Q: What does HSE06+D3(BJ) give for monoclinic C₄MnNS₅ [C2/c]?
A: The calculated band-gap energy is 1.9 eV.

Q: What does HSE06+D3 give for trigonal Zr₅SSe₉ [P3m1]?
A: The calculated band-gap energy is 1.0 eV.

Q: What does GGA-PBEsol give for Ba2GaNbO6 [P4/mmm]?
A: The calculated band-gap energy is 0.6 eV.

Task: estimate the RS-DDH result for spinel zinc gallate (-0.8% [001] uniaxial strain).
Answer: calculated band-gap energy 5.0 eV

Q: What does HSE give for rhombohedral PbNiC₂O₆ [R3̄m] (P = 5 GPa) (remark: doubtful: the k-points may have missed a band edge, or a crossing of bands)?
A: The calculated band-gap energy is 4.5 eV.

Q: What does HSE06+D3 give for GeCl3F3Si [C2/m] (at 1 GPa)?
A: The calculated band-gap energy is 6.4 eV.

Q: What does HISS give for orthorhombic Cr₃Au₅ [Cmmm] (P = 2 GPa) (remark: not the ground state)?
A: The calculated band-gap energy is 0.0 eV.

Task: estimate the GGA-PBEsol result for tetragonal CoPt₃Al₁₂ [P4/mmm].
Answer: calculated band-gap energy 0.0 eV

Task: estimate the GGA-PBEsol result for orthorhombic HfZr₆In [Cmmm] (Cmmm ordering) (remark: doubtful: it relaxed to a cell whose proportions differ from the given one's by over 8%).
Answer: calculated band-gap energy 0.0 eV

Q: What does optB88-vdW give for Ni4AgGa [Cmmm]?
A: The calculated band-gap energy is 0.0 eV.

Task: estimate the vdW-DF2 result for tetragonal CoMgGe [P4/nmm] (in the unit cell of CoGaGe).
Answer: calculated band-gap energy 0.0 eV

Task: estimate the M06-HF result for hexagonal MgPtO₃ [P6₃22].
Answer: calculated band-gap energy 10.7 eV

Q: What does B3PW91 give for Sn2SSeTe2 [C2] (C2 order with 100% unlike pairs)?
A: The calculated band-gap energy is 1.3 eV.

Q: What does HSE12 give for hexagonal Sr₂In [P6̄2m]?
A: The calculated band-gap energy is 0.0 eV.

Task: estimate the HSE result for monoclinic BaPbGa₄O₈ [Pm] (in the unit cell of BaPbAl₄O₈).
Answer: calculated band-gap energy 4.6 eV

Task: estimate the LAK result for PbTi2SiO6 [Fm-3m] (at 8 GPa).
Answer: calculated band-gap energy 2.1 eV

Q: What does r²SCAN give for rhombohedral CoPdO₃ [R3] (ordered, space group R3, 62% unlike pairs)?
A: The calculated band-gap energy is 0.0 eV.

Q: What does HSE give for orthorhombic Ca₂SnSe₄ [Cmmm]?
A: The calculated band-gap energy is 1.2 eV.

Q: What does GGA-PBEsol give for SrMgSn2O6 [R3] (on the lattice of MgCdSn2O6)?
A: The calculated band-gap energy is 2.6 eV.

Q: What does PBEsol0 give for monoclinic Cu₂CaSiS₃Se [Cm]?
A: The calculated band-gap energy is 3.3 eV.

Measurements on Sb2S3 (Pnma) find a band gap of 1.7 eV (0 K).
Q: What does r2SCANh give for monoclinic antimony sulfide [P2₁/m]?
A: The calculated band-gap energy is 1.5 eV.

Q: What does LDA (VWN) give for cubic Ni₂GaS₄ [Fd3̄m]?
A: The calculated band-gap energy is 0.0 eV.

Task: estimate the M06-2X result for tetragonal Ag₃NbO₄ [I4̄2m].
Answer: calculated band-gap energy 4.9 eV

Q: What does r²SCAN give for monoclinic gallium niobate [C2/m] ((001)-plane biaxial strain: +4.5%, cell clamped out of plane)?
A: The calculated band-gap energy is 3.9 eV.

Task: estimate the HSE result for orthorhombic La₂Sc₂HfZrPt₄ [C222] (+6.75% [100]/[001] shear strain).
Answer: calculated band-gap energy 0.0 eV

Task: estimate the HSE result for trigonal Au₂In₂Sb [P3̄m1] (under biaxial strain of +2% in the (0001) plane).
Answer: calculated band-gap energy 0.0 eV

Task: estimate the optPBE-vdW result for trigonal Rh₂Al₃ [P3̄m1].
Answer: calculated band-gap energy 0.0 eV

Task: estimate the DD-r2SCANH+SOC result for BaSr3O4 [Pm-3m].
Answer: calculated band-gap energy 5.0 eV

Task: estimate the MN12-SX result for rhombohedral Ga₃AlPSb₃ [R3m] (under biaxial strain of +1% in the (0001) plane).
Answer: calculated band-gap energy 0.0 eV

Task: estimate the HSE result for Pd3Al [Pm-3m] (on the lattice of Pd3Sn).
Answer: calculated band-gap energy 0.0 eV

Q: What does WC give for tetragonal ZrNb₂Mn [P4/mmm] (+3% [110] uniaxial strain)?
A: The calculated band-gap energy is 0.0 eV.

Q: What does LAK give for ZnAg2SnS4 [I222]?
A: The calculated band-gap energy is 1.8 eV.